When the (100) surface of Fe4Pd4Ni (space group I4/mmm) (8.0 Å film) is calculated with hybrid DFT (HSE06), the calculated band gap is 0.00 eV.

When the (11-20) surface of BaLa3 (space group R-3m) (11.2 Å film) is calculated with hybrid DFT (HSE06), the calculated band gap is 0.00 eV.

When LaPdGeP (space group P4/nmm, tetragonal) is calculated with rev-vdW-DF2, the calculated band gap is 0.00 eV.

We ran hybrid DFT (HSE06) on the PtPd$_5$Ag$_4$ (1 1 0) surface (space group P4/mmm, tetragonal) (5.9 Å thick layer) and found that its calculated band gap is 0.00 eV.

When the (100) surface of NbVO5 (space group P4/nmm) (16.9 Å film) is calculated with hybrid DFT (HSE06), the calculated band gap is 3.07 eV.

We ran HSE12s on La$_4$Au$_3$Pb (space group Pmm2, orthorhombic) and found that its calculated band gap is 0.00 eV.

We ran HSE06+D3(BJ) on HfSn2S4Se2 (space group C2/m) and found that its calculated band gap is 1.24 eV.

When the AgGa$_2$Al$_3$ (0 1 0) surface (space group C2/m, monoclinic) (13.0 Å thick layer) is calculated with mBEEF, the calculated band gap is 0.00 eV.

When TiSn$_7$O$_{16}$ (space group C2, monoclinic) is calculated with DSH, the calculated band gap is 4.62 eV.

We ran DFT (r2SCAN) on MgAu8Al2 (space group C2/m) and found that its calculated band gap is 0.00 eV.

When MgCd$_2$Zn$_3$S$_6$ (space group P31m, trigonal) is calculated with hybrid DFT (HSE06), the calculated band gap is 2.94 eV.

We ran DFT (r2SCAN) on Ti2Ru6C (space group Fm-3m) and found that its calculated band gap is 0.00 eV.

We ran HISS on the ScVO$_3$ (11$\bar{2}$0) surface (space group R$\bar{3}$, rhombohedral) (10.3 Å thick layer) and found that its calculated band gap is 1.46 eV.

When the SrCu$_4$Sn$_2$ (1 0 1) surface (space group I4/mcm, tetragonal) (5.6 Å thick layer) is calculated with rev-vdW-DF2, the calculated band gap is 0.00 eV.

We ran DFT (r2SCAN) on iron vanadate-IV (remark: not the ground state) and found that its calculated band gap is 0.73 eV. As measured, FeVO4 (P-1) has an optical gap of 2.1 eV.

When the TaRuCoZn (1 1 0) surface (space group F$\bar{4}$3m, cubic) (12.7 Å thick layer) is calculated with DFT (r2SCAN), the calculated band gap is 0.00 eV.

We ran hybrid DFT (HSE06) on HgBiAs (space group R3m, rhombohedral) and found that its calculated band gap is 0.00 eV.

When a (001) film of Ca8Mg2Rh (about 13 Å thick (on the ordered crystal's own axes), with Li for the outermost Ca) is calculated with DFT (r2SCAN), the calculated band gap is 0.00 eV.

When the Mg$_4$ZnSe$_5$ (11$\bar{2}$0) surface (space group R3m, rhombohedral) (6.2 Å thick layer) is calculated with hybrid DFT (HSE06), the calculated band gap is 3.46 eV.

When the LaNiGe$_2$ (0 0 1) surface (space group Cmcm, orthorhombic) (6.3 Å thick layer) is calculated with SG4, the calculated band gap is 0.00 eV.

When the In$_2$AlPAs$_2$ (1 0 0) surface (space group I$\bar{4}$m2, tetragonal) (4.2 Å thick layer) is calculated with DFT-LDA, the calculated band gap is 1.68 eV.

When the BaAu$_5$ (10$\bar{1}$0) surface (space group P6/mmm, hexagonal) (12.0 Å thick layer) is calculated with HISS, the calculated band gap is 0.00 eV. Measurements on bulk BaAu5 (P6/mmm) find a band gap of 0 eV (a metal, no gap).

We ran GW (G₀W₀@r2SCAN) on the (111) surface of Mg2C (space group Fm-3m) (9.4 Å film) and found that its calculated band gap is 1.54 eV.

When the NaCdPS$_4$ (1 0 0) surface (space group I$\bar{4}$, tetragonal) (12.8 Å thick layer) is calculated with HSEsol, the calculated band gap is 3.55 eV.